Computed values

MnCr4Si3 (I4/mcm) | PBE | highest spin magnetic moment among all atomic sites: 1.890 Bohr magnetons